Calculated properties

Task: estimate the r2SCAN+rVV10 with HSE06 band edges result for KCl (110) grown on SnSe (100) [Pnma].
Answer: valence-band edge of KCl above that of SnSe -2.78 eV and conduction-band edge of KCl above that of SnSe 2.83 eV

Task: estimate the r2SCAN+rVV10 with HSE06 band edges result for AgBr (100) grown on BaZnF4 (010), lattice match 2.
Answer: valence-band edge of AgBr above that of BaZnF4 3.38 eV and conduction-band edge of AgBr above that of BaZnF4 -1.84 eV

Q: What does r2SCAN+rVV10 with HSE06 band edges give for Fm-3m KCl(110) on Pnma CaSnO3(100)?
A: The valence-band edge of KCl above that of CaSnO3 is 0.434 eV and the conduction-band edge of KCl above that of CaSnO3 is 2.82 eV.

Task: estimate the r2SCAN+rVV10 with HSE06 band edges result for Ca4Sb2O (001) grown on MgCN2 (01-12).
Answer: valence-band edge of Ca4Sb2O above that of MgCN2 2.94 eV and conduction-band edge of Ca4Sb2O above that of MgCN2 -0.723 eV

Q: What does r2SCAN+rVV10 with HSE06 band edges give for BeP2 (11-1) grown on hexagonal MoTe2 (0001)?
A: The valence-band edge of BeP2 above that of MoTe2 is -0.272 eV and the conduction-band edge of BeP2 above that of MoTe2 is 0.0682 eV.

Task: estimate the r2SCAN+rVV10 with HSE06 band edges result for Ge (110) grown on AgGaS2 (101).
Answer: valence-band edge of Ge above that of AgGaS2 1.58 eV and conduction-band edge of Ge above that of AgGaS2 -0.0232 eV

Task: estimate the r2SCAN+rVV10 with HSE06 band edges result for CaO (100) grown on Ge (111).
Answer: valence-band edge of CaO above that of Ge -3.51 eV and conduction-band edge of CaO above that of Ge 1.13 eV

Q: What does r2SCAN+rVV10 with HSE06 band edges give for MgF2 (110) grown on CaS (100), lattice match 2?
A: The valence-band edge of MgF2 above that of CaS is -5.08 eV and the conduction-band edge of MgF2 above that of CaS is 1.16 eV.

Task: estimate the r2SCAN+rVV10 with HSE06 band edges result for Fm-3m Li2S(111) on P63/mmc MnTe(0001).
Answer: valence-band edge of Li2S above that of MnTe -0.104 eV and conduction-band edge of Li2S above that of MnTe 3.16 eV

Task: estimate the r2SCAN+rVV10 with HSE06 band edges result for NaCl (100) grown on BaCO3 (101).
Answer: valence-band edge of NaCl above that of BaCO3 -0.327 eV and conduction-band edge of NaCl above that of BaCO3 0.0938 eV

Task: estimate the r2SCAN+rVV10 with HSE06 band edges result for ZnSe (110) grown on InN (11-20).
Answer: valence-band edge of ZnSe above that of InN 0.445 eV and conduction-band edge of ZnSe above that of InN 2.10 eV

Task: estimate the r2SCAN+rVV10 with HSE06 band edges result for 4H SiC (11-20) grown on rhombohedral Ga2O3 (01-12).
Answer: valence-band edge of SiC above that of Ga2O3 2.43 eV and conduction-band edge of SiC above that of Ga2O3 0.937 eV

Q: What does r2SCAN+rVV10 with HSE06 band edges give for Fm-3m LiCl(100) on C2/m In2Ge2O7(010)?
A: The valence-band edge of LiCl above that of In2Ge2O7 is 0.633 eV and the conduction-band edge of LiCl above that of In2Ge2O7 is 4.65 eV.

Q: What does r2SCAN+rVV10 with HSE06 band edges give for CaTiO3 (001) grown on ZnSe (110)?
A: The valence-band edge of CaTiO3 above that of ZnSe is -2.59 eV and the conduction-band edge of CaTiO3 above that of ZnSe is -1.00 eV.

Task: estimate the r2SCAN+rVV10 with HSE06 band edges result for CaF2 (111) grown on LaBr3 (10-10).
Answer: valence-band edge of CaF2 above that of LaBr3 -1.74 eV and conduction-band edge of CaF2 above that of LaBr3 3.35 eV

Q: What does r2SCAN+rVV10 with HSE06 band edges give for Fm-3m NaBr(100) on R-3m TlBiS2(10-14)?
A: The valence-band edge of NaBr above that of TlBiS2 is -2.30 eV and the conduction-band edge of NaBr above that of TlBiS2 is 2.65 eV.

Q: What does r2SCAN+rVV10 with HSE06 band edges give for CaTe (100) grown on InSb (110)?
A: The valence-band edge of CaTe above that of InSb is -0.814 eV and the conduction-band edge of CaTe above that of InSb is 1.12 eV.

Task: estimate the r2SCAN+rVV10 with HSE06 band edges result for BaO (100) grown on Ca3PN (110).
Answer: valence-band edge of BaO above that of Ca3PN -2.55 eV and conduction-band edge of BaO above that of Ca3PN -0.939 eV

Task: estimate the r2SCAN+rVV10 with HSE06 band edges result for Fm-3m NaCl(100) on Cmc21 HfGeTe4(010), fit 2.
Answer: valence-band edge of NaCl above that of HfGeTe4 -2.89 eV and conduction-band edge of NaCl above that of HfGeTe4 3.15 eV

Q: What does r2SCAN+rVV10 with HSE06 band edges give for KTaO3 (110) grown on orthorhombic CaSnO3 (001), lattice match 2?
A: The valence-band edge of KTaO3 above that of CaSnO3 is 0.119 eV and the conduction-band edge of KTaO3 above that of CaSnO3 is -0.659 eV.

Task: estimate the r2SCAN+rVV10 with HSE06 band edges result for HfSiO4 (100) grown on Ca2GeO4 (101).
Answer: valence-band edge of HfSiO4 above that of Ca2GeO4 -0.354 eV and conduction-band edge of HfSiO4 above that of Ca2GeO4 1.48 eV

Task: estimate the r2SCAN+rVV10 with HSE06 band edges result for P-3m1 MgBr2(0001) on R-3m KBiS2(10-14).
Answer: valence-band edge of MgBr2 above that of KBiS2 -2.77 eV and conduction-band edge of MgBr2 above that of KBiS2 1.00 eV

Q: What does r2SCAN+rVV10 with HSE06 band edges give for Fm-3m Rb2TeCl6(100) on 4H SiC(11-20)?
A: The valence-band edge of Rb2TeCl6 above that of SiC is -1.66 eV and the conduction-band edge of Rb2TeCl6 above that of SiC is -1.72 eV.

Q: What does r2SCAN+rVV10 with HSE06 band edges give for MgO (100) grown on SnO2 (110)?
A: The valence-band edge of MgO above that of SnO2 is 0.921 eV and the conduction-band edge of MgO above that of SnO2 is 4.76 eV.